Calculated properties

Calculations on a Σ11(113) grain boundary in Co with PET-MAD (a learned potential) yield a boundary energy of 0.581 J/m² and an excess volume of 0.140 Å.